First-principles data

Within transition-state theory on ωB97M-V//r2SCAN+rVV10, the reaction O-H* + Co(iPr-amd)2 → O-Co(iPr-amd)* + HiPr-amd (Co(iPr-amd)2 = bis(N,N'-diisopropylacetamidinato)cobalt) at a full inhibitor layer of (dimethylamino)trimethylsilane (bound by SiMe3(NMe2) + H* → SiC3H9* + C2H7N; 0.7 per nm²) on methylated a-SiO<sub>2</sub> representing SiOCH, with surface densities of 2.8 nm⁻² for Si-CH<sub>3</sub> and 1.4 nm⁻² for OH (1.45 nm² cell, gas at 10 Pa) (remark: not checked against measurements; its electronic state is in doubt; one patch of a glass that a learned potential made; the slab may have a lower form; with estimated vibrations) is found to have an activation energy from the local Arrhenius slope for gaseous product desorption at 250 °C of 0.77 eV and a log10 of the rate coefficient for desorption of the gaseous product in s⁻¹ at 250 °C of 12.1.
The reaction F* + Hf(MeCp)2Me(OMe) → OMe* + Hf(MeCp)2MeF (Hf(MeCp)2Me(OMe) = methoxo(methyl)bis(methylcyclopentadienyl)hafnium) on non-crystalline HfO<sub>2</sub> with an areal fluorine density of 6.7 atoms nm⁻² (1.19 nm² cell, gas at 10 Pa) was studied in transition-state theory on ωB97M-V//r2SCAN+rVV10 (remark: not checked against measurements; one patch of a glass that a learned potential made; the slab has a lower form), where its activation energy from the local Arrhenius slope for gaseous product desorption at 250 °C equals 1.22 eV and its log10 of the rate coefficient for desorption of the gaseous product in s⁻¹ at 250 °C equals 7.6.
Within transition-state theory on rev-vdW-DF2//r2SCAN+rVV10, the reaction N-H* + Cu(dmap)2 → N-Cu(dmap)* + Hdmap (Cu(dmap)2 = bis(1-dimethylamino-2-propoxo)copper) on a-Si<sub>3</sub>N<sub>4</sub> slab terminated by NH<sub>2</sub> (4.3 nm⁻²) and NH (4.3 nm⁻²) (2.33 nm² cell, gas at 10 Pa) (remark: not checked against measurements; its edge-sharing tetrahedra may be unusually reactive; one patch of a glass that a learned potential made; the slab has a lower form) is found to have an activation energy from the local Arrhenius slope for gaseous product desorption at 250 °C of 0.81 eV and a log10 of the rate coefficient for desorption of the gaseous product in s⁻¹ at 250 °C of 12.0.